Computed values

* cubic AuAl2 (Fm-3m, No. 225), bound Ar–vacancy pair, with the vacancy on the Al site,: PBEsol on rescaled r2SCAN geometries (remark: not checked against measurements) log10 of the vacancy concentration per host atom required to trap 50% of the Ar at 100 °C -34.2, log10 of the vacancy concentration per host atom required to trap 50% of the Ar at 400 °C -19.3, log10 of the vacancy concentration per host atom required to trap 50% of the Ar at 800 °C -12.4
* elementary step SiH3Cl* → SiH3* + Cl* on the Si-precovered (7.6 per nm²) Si-terminated IrSi(011) surface, axes b < a < c, slab cell with a surface area of 1.57 nm²: RPBE//rev-vdW-DF2 apparent activation barrier, referenced to the gas-phase reactant 0.91 eV
* reactant complex of the gas-phase ligand exchange ScCl3 + Si(CH3)3(N(CH3)2) → Sc(N(CH3)2)Cl2 + SiCl(CH3)3, S = 0: ωB97M-V//ωB97X-D3(BJ) (remark: not checked against measurements) 298 K enthalpy referenced to the isolated reactants -172.0 kJ/mol
* tetragonal HfSiO4 (I41/amd, No. 141), defect pair of substitutional fluorine on the oxygen site and an oxygen monovacancy, net charge -2, electron spin 1/2, roughly Cs local symmetry: r2SCAN on HSE06 geometries spin population summed over all F atoms 0.00 electrons, spin population summed over all Hf atoms 0.47 electrons, spin population summed over all O atoms 0.28 electrons, spin population summed over all Si atoms 0.25 electrons
* gas-phase oxidative addition MoHCp(CO)2 + N2H4 → MoH(NH2)2Cp(CO)2: ωB97X-D3(BJ) change in entropy from reactants to products at 298 K and 1 bar -165.6 J/(mol K), ZPE correction to ΔH_rxn -2.0 kJ/mol
* InGaZnO4 (amorphous, 6.9 surface OH per nm²), Ga atom (in CH3Ga; bonded to C, and to 3 O of the surface) of the adsorbed product of the step O-H* + O-GaMe2* → (O)2GaMe* + CH4 (earlier: GaMe3 binds at O-H and loses Me as CH4), at a coverage of 0.86/nm²: HSE06 ΔSCF on r2SCAN+rVV10 geometries (remark: its lab check passed, but had no case like this; one small patch, and a learned potential made the glass; the surface is metastable, as it has a lower form; the product may have lower forms) Ga 2p3/2 BE shift from the substrate signal 0.48 eV
* low-cristobalite SiO2(101) (single-silanol coverage: 4.9 nm⁻²), band of the skeletal bend at C bonded to O and Ru (mixed with the skeletal bend at Ru bonded to seven C and O; skeletal bend at CH bonded to two C and Ru; the highest in wavenumber of 3 such; 2 modes per cell) at the reacting site before the step O-Ru(C5H5)(CO)2* + H2O → O-Ru(OH)(CO)2* + CpH (earlier: RuCpEt(CO)2 binds at O-H and loses Et as C2H6), 1.6 nm² per periodic cell: r2SCAN+rVV10 (remark: such values missed their lab check in r2SCAN+rVV10) harmonic wave number of the lowest-energy mode in the band 579 1/cm, position of the band's highest-lying mode in the harmonic approximation 594 1/cm
* monoclinic Ga2O3, substitutional vanadium on the gallium site, lowest-energy configuration for each charge state: DD-r2SCAN (remark: not checked against measurements) (+/0) thermodynamic transition level above the valence band edge 2.77 eV, pressure coefficient of ε(+1/0) − EV 16 meV/GPa, pressure coefficient of EC − ε(+1/0) 29 meV/GPa
* C2/m β-Ga2O3 as a free-standing (100) film of 6 cation layers, indexed on a 12.2 × 3.0 × 5.8 Å cell, 2×1 cell, bare, doped with 1 Si for Ga and 1 N for O per 35 Å² cell, dopants in the outermost cation layer: r2SCAN on r2SCAN+rVV10 geometries (remark: the same calculation in r2SCAN+rVV10 missed its lab check) energy change on moving Si from the middle of the film to this site (negative if favorable) 0.152 eV per Si
* amorphous In-Ga-O with In:Ga = 1:2, Ga atom (bonded to 4 O and 1 H; to 4 O without the defect; 1.79 Å from the defect) at an O vacancy holding one H (charge +1; as H on metal; the missing O was bonded to 1 In and 3 Ga; nearest metals Ga at 1.9 Å, Ga at 1.9 Å, Ga at 2.4 Å, In at 2.7 Å and Ga at 3.2 Å): r2SCAN (remark: not checked against measurements; a learned potential made the glass; without the cell's charged background, about 0.2 eV higher per unit of positive charge; with the core hole its sign may differ) initial-state ΔBE(Ga 1s) vs. the Ga mean in the defect-free film 0.55 eV, Ga 1s binding energy shift without final-state effects, relative to the same atom in the absence of the defect 0.28 eV
* monoclinic HfO2 (P21/c), Si on Hf's site next to W on Hf's site, charge 0, C1 symmetry, local vibrational mode: the 2nd highest of 2, mainly a stretch of O-Si: RPBE at r2SCAN's lattice (remark: its lab check passed, but had no case like this; may lie within the host's longitudinal optical band) harmonic vibrational frequency 819 1/cm
* In2O3 in the amorphous state, In atom (bonded to 5 O; 3.53 Å from the defect) at an O vacancy holding two H (charge +2; as one H on metal and a hydroxyl; the missing O was bonded to 4 In; nearest metals In at 2.1 Å, In at 2.1 Å, In at 2.4 Å, In at 2.6 Å and In at 3.5 Å): r2SCAN (remark: such values missed their lab check, which had only other elements; a learned potential made the glass) C_Q (e²qQ/h) of ¹¹⁵In 241 MHz, EFG asymmetry parameter η 0.40
* bilayer Ga2Te3 in the α-In2Se3 structure with oppositely polarized layers (octahedral sides inward, AbBcA BaCcB stacking), registry given bottom first, anions in caps: HSE06 on r2SCAN+rVV10 geometries (remark: not checked against measurements; a layer's own planes slip at some shifts, so it may keep its form only by symmetry) change in average atomic-site electrostatic potential from the bottom layer to the top layer 59.4 mV
* amorphous In-Ga-Zn oxide (In:Ga:Zn = 1:3:2), Ga atom (bonded to 4 O; 2.82 Å from the defect) at interstitial H (charge +1; as a hydroxyl; nearest metals Zn at 2.4 Å, In at 2.5 Å, Zn at 2.6 Å, Ga at 2.8 Å and Zn at 3.5 Å): r2SCAN (remark: such values missed their lab check; a learned potential made the glass) C_Q(⁷¹Ga) 14.6 MHz, EFG asymmetry parameter η 0.69
* amorphous In-Zn-O with In:Zn = 1:1, O atom (bonded to 1 In and 3 Zn at 1.95 to 2.14 Å), non-defective cell, melt-quench realization 6: LAK on r2SCAN geometries (remark: such values missed their lab check; a learned potential made the glass) ¹⁷O quadrupole coupling C_Q (eQV_zz/h) 1.44 MHz
* product complex of the gas-phase reaction Ta(N(CH3)2)5 + SiH3OH → Ta(N(CH3)2)4(OSiH3) + HN(CH3)2, singlet; second reactant: a molecular model of a lone silanol, in its smallest model; surface modeled: silica: PBE0-D3(BJ)//ωB97X-D3(BJ) (remark: not checked against measurements) 298 K enthalpy referenced to the isolated reactants -129.8 kJ/mol